First-principles data

amorphous In-Ga-Zn-O (In:Ga:Zn = 1:3:6), O atom (neighbours Ga at 1.80 Å (which has 4 O), Zn at 1.92 Å (4 O), Zn at 1.94 Å (2 O); 3.05 Å from the defect) at an O vacancy holding one H (charge -1; as H on metal; the missing O was bonded to 1 Ga and 3 Zn; nearest metals Zn at 1.5 Å, Ga at 1.7 Å, Zn at 2.0 Å, Zn at 2.3 Å and Ga at 3.5 Å)
functional: LAK on r²SCAN geometries
remark: such values missed their lab check; a learned potential made the glass; metals trap two of the electrons, and in HSE06 such forms are almost never as stable as charge +1
¹⁷O quadrupolar coupling constant C_Q: 4.25 MHz
EFG asymmetry parameter η: 0.60

HNMe2 adsorbed on α-cristobalite SiO2(101) with 4.9 Cl per nm², molecular adsorption, coverage 0.61 nm⁻²
functional: r²SCAN+rVV10
total Bader charge summed over the adsorbate atoms, net of nuclear charge: 0.00 e
vacuum energy level shift on adsorption: -0.12 eV

W in place of one N atom 4.3 Å below the TiN(100) surface, W relaxes off the site
functional: BEEF-vdW on rescaled rev-vdW-DF2 geometries
remark: the same calculation in rev-vdW-DF2 missed its lab check on pure metals
ΔE_sub for W replacing N, bulk W and gas-phase NH3 − 3/2 H2 references: 10.62 eV

amorphous In-Zn oxide (In:Zn = 1:3), metal with a share of the trapped electrons at an O vacancy holding one H (charge -1; with two electrons trapped on metals)
functional: LAK ΔSCF on r²SCAN geometries
remark: not checked against measurements; a learned potential made the glass; without the cell's charged background, about 0.2 eV higher per unit of positive charge; most sites may ionize in a larger cell; some sites aren't minima in HSE06; some sites include a lasting rearrangement of the glass; most sites are probably less stable than at charge +1
In 3d binding energy minus its mean value in the defect-free film (averaged over 21 In sites): -0.44 eV
minimum In 3d core-level shift (CLS) across 21 In sites, referenced to the mean In binding energy in the defect-free film: -0.91 eV
ΔBE(In 3d) relative to the In mean in the defect-free film (max of 21 In sites): -0.02 eV
site-averaged In 3d CLS in 3-fold oxygen coordination (3 sites, site BE minus mean In BE in the defect-free film): -0.28 eV
site-averaged In 3d CLS in 4-fold oxygen coordination (11 sites, site BE minus mean In BE in the defect-free film): -0.49 eV
site-averaged In 3d CLS in 5-fold oxygen coordination (3 sites, site BE minus mean In BE in the defect-free film): -0.48 eV

the reaction AlH2Cl* → AlH2* + Cl* on Al-terminated Ni2Al3(10-11)
functional: rev-vdW-DF2
remark: this method puts whole depositions too far uphill
reaction energy relative to isolated adsorbed species, without coadsorbate interactions: -0.12 eV

3-atom In cluster on θ-TaN(0001) terminated by one monolayer of NH in the next N positions, minimum-energy configuration found, non-reacted with the surface
functional: RPBE
remark: the same calculation in r2SCAN+rVV10 missed its lab check; an idealized termination
per-atom dissociation energy of the supported cluster into isolated adatoms: -0.19 eV
single-atom removal energy, referenced to an isolated adatom on the surface: -0.30 eV
E_bind per atom, free-atom reference (positive = stable): 0.99 eV

an O vacancy near the interface of SiO2 on GaN(1-100), 5.4 Å into the amorphous SiO2 from interface 1, at a site bonded to 2 Si
functional: TASK
remark: one site in one model; a metastable level in HSE06; the same calculation in HSE06 missed its lab check
thermodynamic charge-state transition energy (+2/+1) from the valence band top of GaN: 1.29 eV

reaction IrCp(CO)2* → IrCp(CO)* + CO* on Ir(211) precovered with 1.6 (Cp) per nm², 1.82 nm² surface supercell
functional: r²SCAN+rVV10//rev-vdW-DF2
remark: the same calculation in rev-vdW-DF2 missed its lab check on clean surfaces' barriers
activation barrier relative to the adsorbed reactant: 0.05 eV
energy of the activated complex relative to the reactant in the gas phase: -5.11 eV
difference in gas-referenced transition-state energy between the covered and clean surfaces (covered − clean): 0.34 eV

bilayer of a-Al2O3 on top of a-InGaZnO4, O atom (bonded to 1 Zn at 1.95 Å, 1 Ga at 1.97 Å and 1 In at 2.21 Å; 2.9 Å from the defect's centre; 5.4 Å into the amorphous InGaZnO4 from the interface) at interstitial O (charge -2; 6.4 Å into the amorphous InGaZnO4 from the interface) in a stack
functional: HSE06 ΔSCF
remark: atoms' shifts narrowly missed their lab check; one small model of the interface; includes a wider rearrangement of the stack
O 1s chemical shift relative to the same atom in the absence of the defect: -0.87 eV

Si-C bond cleavage of the SiF3-C6H5 cluster by the HF2⁻ anion in aqueous solution (pristine or plasma-exposed low-k film model), associative pathway, 3 additional explicit waters, etchant concentration 1 mol/L
functional: B3LYP-D4/C-PCM
remark: this method missed its lab check
Gibbs free energy increase at 25 °C between the two points that define the ωB97M-V barrier: 91.3 kJ mol⁻¹

amorphous In-Ga-Zn oxide (In:Ga:Zn = 1:4:1), O atom (neighbours Ga at 1.81 Å (which has 4 O), Zn at 1.98 Å (4 O), In at 2.08 Å (5 O)), defect-free, quenched sample 4, 1 eV broadening, energy scale calibrated to ZnO's measured peak
functional: r²SCAN with a full core hole
remark: such values missed their lab check; a learned potential made the glass
onset energy of the oxygen K-edge NEXAFS spectrum at the 0.25 Mb level: 531.95 eV
intensity-weighted mean energy of the O K-edge absorption (528–548 eV): 538.81 eV
oxygen K-edge absorption peak energy (1st of 3 peaks): 533.4 eV
energy position of oxygen K-edge XANES peak 2 of 3: 538.7 eV
O K-edge photoabsorption peak location (no. 3 of 3): 543.9 eV

gaseous Cu(acac)(C2Me2), name: (acetylacetonato)(2-butyne)copper
functional: binary-encounter-Bethe (BEB) theory on Hartree-Fock orbitals with an ωB97M-V threshold
remark: not checked against measurements
electron-impact TICS at 8 eV: 0.0240 Å²
electron-impact TICS at 10 eV: 0.448 Å²
electron-impact TICS at 12 eV: 1.17 Å²
electron-impact TICS at 15 eV: 2.68 Å²
electron-impact TICS at 20 eV: 7.10 Å²
electron-impact TICS at 30 eV: 14.7 Å²

(Y, P) co-doped anatase TiO2 (1 Y_Ti + 1 P_Ti in 16 f.u.), lowest-energy config. found, stress = 0, SG Pm, ideal anatase axes a ≤ b
functional: DFT (LDA)
remark: the same calculation in PBEsol on the r2SCAN+rVV10 structure missed its lab check
electronic dielectric constant along a: 6.57
ε^∞_bb: 6.01
high-frequency dielectric constant along c: 5.59

monoclinic HfO2 in P21/c, interstitial Rh, charge +2, spin 1/2, about Ci symmetry, nucleus: O with 1 Rh at 2.01 Å and 3 Hf at 2.16 to 2.19 Å, 2.01 Å from the atom with the most spin, mean of 2 alike
functional: DFT-HSE06
oxygen-17 hyperfine interaction tensor eigenvalue closest to zero: -1.45 MHz
principal component of A(¹⁷O) with the second-largest magnitude: -1.54 MHz
¹⁷O A-tensor eigenvalue of largest magnitude: -3.86 MHz
A_iso^core(¹⁷O): -0.34 MHz

rutile (titanium dioxide), Cu dopant on a Ti site, total magnetic moment 2 μB for q = -1 and 1 μB for q = -2
functional: HISS
remark: depends on the cell's size; such values missed their lab check
vertical transition energy for radiative electron capture, initial charge state -1: 2.09 eV
vertical photoionization energy for electron emission from charge state -2: 3.99 eV

lone Zr ad-atom directly on TiC(100), with no layer in between
functional: r²SCAN+rVV10
closest C separation at the energetically most favourable adsorption site: 2.18 Å
height above the topmost atom of the clean surface at the most stable adsorption site: 1.88 Å
Bader charge at the most stable site: 1.12 e
adatom spin moment magnitude (Hirshfeld) at the preferred adsorption site: 1.14 μ_B

monoclinic gallium oxide, defect pair of a Si dopant on a Ga site and a Ti dopant on a Ga site, charge +1, spin 1/2, on the Ga site with 4 O at a mean 1.84 Å and the Ga site with 6 O at a mean 2.00 Å, about Cs symmetry, nucleus: Ti with 6 O at 1.96 to 2.14 Å, part of the defect and with the most spin
functional: DFT-HSE06
Voronoi atomic spin population ρ: 0.901 electrons
s-projected spin magnetization within the atom's PAW sphere: 0.007 electrons
spin-up minus spin-down p occupation in the atom's PAW sphere: 0.007 electrons
d-projected spin magnetization within the atom's PAW sphere: 0.871 electrons

a-GaZnO (Ga:Zn = 1:1), Ga atom (neighbours O at 1.82, 1.86 and 1.95 Å; H at 1.59 Å; nearest metal Zn at 2.95 Å; 1.59 Å from the defect) at an O vacancy holding one H (charge -1; as H on metal; the missing O was bonded to 2 Ga and 1 Zn; nearest metals Ga at 1.9 Å, Zn at 2.1 Å, Ga at 2.6 Å, Zn at 3.0 Å and Zn at 3.1 Å)
functional: r²SCAN ΔSCF
remark: not checked against measurements; a learned potential made the glass; metals trap two of the electrons; without the cell's charged background, about 0.2 eV higher per unit of positive charge
Ga 2p core-level shift (CLS) from the mean Ga binding energy in the pristine film: -0.15 eV

N5 Ta4 in I4/m, interstitial Sb (Sb_{i}) diffusion
functional: optB86b-vdW on r²SCAN geometries
remark: not checked against measurements; a lower, disordered structure isn't counted; a lower resting form isn't counted; a lower path may be missing
migration barrier E_m (∥ [001]): 4.16 eV
E_m (3D), upper bound: 4.62 eV
highest saddle-point energy along the Sb diffusion path relative to bulk Sb: 10.94 eV
migration barrier for purely interstitial diffusion, without occupying a host lattice site: 3.96 eV

a-InZnO (In:Zn = 5:1), O atom (bonded to 4 In; 3.47 Å from the defect) at an O vacancy holding one H (charge +1; as H on metal; the missing O was bonded to 2 In and 1 Zn; nearest metals Zn at 1.9 Å, In at 2.2 Å, In at 2.5 Å, Zn at 3.2 Å and In at 3.2 Å)
functional: LAK on r²SCAN geometries
remark: such values missed their lab check; a learned potential made the glass
¹⁷O quadrupolar coupling constant C_Q: 3.33 MHz

O vacancy in amorphous In–Sn–O with a cation ratio In:Sn of 1:1, site-averaged (3 sites), O site coordinated by 1 In + 3 Sn, E_F = E_CBM, reference ½O2
functional: DFT-HSE06
remark: a learned potential made the glass; not checked against measurements
E^f (q = +2): 2.15 eV

bilayer of a-Hf0.5Zr0.5O2 on top of a-SiO2, O vacancy (charge +2; 0.3 Å into the amorphous Hf0.5Zr0.5O2 from the interface; nearest its centre are O at 1.5 Å, Zr at 2.0 Å and Si at 2.1 Å) in a stack
functional: PBEsol on HSE06 geometries
remark: atoms' shifts narrowly missed their lab check; one small model of the interface; includes a wider rearrangement of the stack; atoms move off their sites
defect-induced initial-state O 1s binding-energy shift for one atom 3.0 Å from the defect center (lower-valued of 2 site types at that distance): 0.37 eV
defect-induced O 1s core-level binding energy shift (initial-state approximation, single atom at 3.0 Å from the defect centre, higher-valued of 2 groups there): 0.58 eV
defect-induced initial-state O 1s binding-energy shift for one atom 3.2 Å from the defect center (lower-valued of 2 site types at that distance): 0.38 eV
defect-induced O 1s core-level binding energy shift (initial-state approximation, single atom at 3.2 Å from the defect centre, higher-valued of 2 groups there): 0.48 eV
defect-induced Si 2p core-level binding-energy shift without final-state effects, for an individual atom 3.2 Å from the defect centre: 1.82 eV
defect-induced Hf 4f core-level binding-energy shift without final-state effects, for an individual atom 3.4 Å from the defect centre: 0.29 eV

interface-adjacent O vacancy in the SiO2/4H-SiC(1-100) heterostructure, interface 1, depth 5.5 Å into a-SiO2, 2 silicon neighbors
functional: DFT-HSE06
remark: one site in one model; this method missed its lab check
effective correlation energy U for defect charge q = +1: -0.60 eV

the aqueous cleavage of the Si-O bond of Si(C(CH3)3)(CH3)2-OSiH3 (a cluster model of a silylated oxide or low-k film) by F⁻, 3 further explicit waters, etchant at 1 mol/L, associative path
functional: LC-ωPBE-D3(BJ)/SMD//B3LYP-D4
remark: this method missed its lab check; the change with temperature is unreliable
log₁₀(k_TST/s⁻¹) per bond (80 °C, [etchant] = 1 M): -6.9

platinum at the coincidence-lattice interface between Mo(110) and bcc Ta(110), area per solute 0.63 nm², surface cell ratio 9:8, relative rotation 19.5°, residual Ta strain 1.1% / 1.1%
functional: DFT-r2SCAN
remark: this method missed its lab check; an idealized interface, with no sites tried inside the Ta; an atom of the conductor has entered the other material
solute-induced change in the work of separation per solute atom in the Rice-Wang model, solute on the Mo side after fracture (negative = embrittling): -0.59 eV
Δ(2γ_int), solute on the Mo fracture surface: -0.15 J/m^2

Ti(CH3)Cl3(ads) → TiCl3(ads) + CH3(ads) on the Al-terminated (110) surface of Al3Ti at a C2H5 precoverage of 5.7 nm⁻², 1.4 nm² surface supercell
functional: harmonic transition-state theory on r²SCAN+rVV10//rev-vdW-DF2
remark: the same calculation in rev-vdW-DF2 missed its lab check on clean surfaces' barriers; an adsorbed state may be short-lived; the program warned about an electronic state; the layer rearranges into a higher form than its reference, and a lower one may exist; a lower path may have been missed; only an estimate, as no saddle converged; may be too fast, as any rise to the separated fragments isn't counted
200 °C forward rate constant, log10(k/s⁻¹): -6.2
300 °C forward rate constant, log10(k/s⁻¹): -3.0
400 °C forward rate constant, log10(k/s⁻¹): -0.7

α-PdCl2(110) surface, reaction Pd(CH3CN)* + CH3CN(g) → Pd(CH3CN)2* at a top Pd atom (originally bonded to 4 Cl), surface unit cell of 1.55 nm²
functional: r²SCAN+rVV10
remark: not checked against measurements; a state may be metastable
energy of reaction for ligand uptake: -0.74 eV

cubic indium phosphide in F-43m, defect pair of antisite P on the In sublattice and a Sn dopant on an In site, charge +1, Cs symmetry, local vibrational mode: the 10th highest of 11, in a phonon gap
functional: DFT-r2SCAN
remark: its lab check passed, but had no case like this
harmonic frequency: 191 cm⁻¹

Hf(NMe2)4 adsorbed on hydroxylated MgO(111), with 13.1 bridging OH per nm², coverage 1.09 per nm², intact
functional: HSE06-D3//r²SCAN+rVV10
remark: not checked against measurements
E_ads (negative for stable adsorption): -1.33 eV

charge-compensated Sc-doped tetragonal HfO2 (P42/nmc) with Sc on 12.5% of cation sites and vacancies on 3.12% of O sites, Hf28Sc4O62 SQS supercell, one configuration, matched to the polar phase's (001) plane at 0% biaxial strain, own lowest-energy orientation
functional: r²SCAN+rVV10
remark: this method missed its lab check; the tetragonal cell is distorted, and is tetragonal only on average
total energy relative to the ferroelectric orthorhombic (Pca2_1) film: 16.1 meV per formula unit

Bi1 Sb1 Te3 in P2/m, Br dopant on a Te site, ordered-alloy host, Wyckoff position 1e, coordinated by 2 Sb and 4 Bi (mean bond length 3.23 Å)
functional: r²SCAN+rVV10 with HSE06 band edges
remark: a further charge may be stable; this method missed its lab check
upper limit of the stable charge-state range: 1 e
lowest value of q among the stable charge states: 0.00 e

a-GaZnO (Ga:Zn = 2:1), O atom (bonded to 2 Ga and 1 Zn; 3.07 Å from the defect) at an O vacancy (charge 0; the missing O was bonded to 2 Ga and 1 Zn; nearest metals Ga at 1.5 Å, Ga at 1.6 Å, Zn at 2.4 Å, Zn at 3.1 Å and Ga at 3.2 Å)
functional: DFT-r2SCAN
remark: such values missed their lab check; a learned potential made the glass
¹⁷O quadrupolar coupling constant C_Q: 6.01 MHz
EFG asymmetry parameter η: 0.42